Crystal & Space group & Theory & Lowest q = 0 optical phonon frequency ν$_{opt}$ (minus sign if imaginary) [cm-1] \\
\hline
Cs$_4$BiAsSb$_4$ & Fmm2 & PET-MAD-S 1.6 (machine-learned potential) & 25.03 \\